Simulation summary

1. bare β-Si3N4(0001), reaction SiMe3(NMe2) → SiMe3* + NMe2* (dissociative adsorption), cell cross-section 1.50 nm² parallel to the surface: r2SCAN+rVV10 length of the new Si-N bond in the product (shorter of two) 1.70 Å, length of the new Si-N bond in the product (longer of two) 1.79 Å